Simulation summary

crystal & symmetry & theory & remark & energy relative to the P6/mmm order [meV/atom] \\
\hline
TaNbB4 & Pmmm & HSE & doubtful: it includes the strain energy of another functional's geometry & -0.429 \\
MgSiB4 & Pmmm & HSE & doubtful: it includes the strain energy of another functional's geometry & -0.723 \\